Simulation summary

compound, symmetry, case, functional, remark, work function φ [eV], experimental value
Ti3CN2(100), "P2_1/m, No. 11", thickness t = 10.5 Å, GGA-PBE, -, 3.9, -
corundum V2O3(0001), -, thickness t = 9.5 Å, r2SCAN+D3(BJ)-ATM, -, 3.3, V2O3 (R-3c): work function 4.9 eV (average for clean surface)
Sn3SeTe2(010), "C2/m, No. 12", thickness t = 6.6 Å, LDA, -, 4.4, -
CoFeTe2, "P-4m2, No. 115", "nanosheet, 2-layer slab", LDA, doubtful, 4.2, -
Ga2MnTi(110), "Pmmm, No. 47", thickness t = 4.4 Å, GGA-PBEsol, -, 4.5, -
PtGe2(010), "Pnnm, No. 58", thickness t = 9.3 Å, optB86b-vdW, -, 4.8, -
Au2Ti(001), "I4/mmm, No. 139", thickness t = 4.2 Å, AM05, -, 4.8, -
MoW2S3Se3, -, "phosphorus incorporated on the selenium sublattice (P_Se) (site 3 of 3) in a sheet, 16.7% P substitution", GGA-PBE, doubtful, 5.5, -
NiPtSi2(010), "Pmc2_1, No. 26", thickness t = 17.3 Å, GGA-PBE, -, 4.8, -
NbSeTe, "P6_3mc, No. 186", "nanosheet, 1L", PBE+D3(BJ), doubtful, 5.0, -
PdTa2S6, "C2/m, No. 12", "nanosheet, 1L", rSCAN, -, 5.6, -
ScSnSbTe4, -, "neutral tin-on-antimony antisite defect (Sn_Sb) in a sheet, 28-atom supercell", LDA, doubtful, 4.7, -
Mo2W(10-10), "P-3m1, No. 164", thickness t = 7.6 Å, r²SCAN, -, 4.2, -
Nb(111), -, thickness t = 7.6 Å, optB88-vdW, -, 3.9, "work function 4.36 eV (bcc, single crystal, (111) face)"
orthorhombic MnP, Pnma, "(001) surface, 11.7 Å film", GGA-PBEsol, -, 5.0, -
Ti, -, "(11-20)-oriented film, with a thickness of about 9 Å", rSCAN, -, 3.3, -